DFT results

compound; case; theory; remark; initial-state ΔBE(O 1s) vs. the O mean in the defect-free film [eV]; initial-state ΔBE(O 1s) vs. the same atom without the defect [eV]
InGaZnO4 quenched into the amorphous state at 3 K ps⁻¹; "O atom (bonded to 2 In and 1 Zn; 3.17 Å from the defect) at interstitial H (charge +1; as a hydroxyl; nearest metals Zn at 2.5 Å, In at 2.6 Å, Ga at 2.9 Å, Zn at 2.9 Å and Zn at 3.1 Å)"; r2SCAN; "not checked against measurements; a learned potential made the glass; includes a lasting rearrangement of the glass; without the cell's charged background, about 0.2 eV higher per unit of positive charge; with the core hole its sign may differ"; -0.19; 0.27